DFT results

crystal; symmetry; method; result
Bi₂Sr₆AsN; P2₁/c, no. 14; r2SCAN+rVV10; "nearest neighbours (Sr–N) 2.62 Å; nearest neighbours (Sr–As) 2.97 Å; nearest neighbours (Sr–Bi) 3.40 Å"
C₁₂H₂₄HgI₂O₆; C2/m, no. 12; r2SCAN+rVV10; "mean Bader charge (Hg) 0.67 e; mean Bader charge (H) 0.03 e; mean Bader charge (C) 0.51 e; mean Bader charge (O) -1.12 e; mean Bader charge (I) -0.33 e"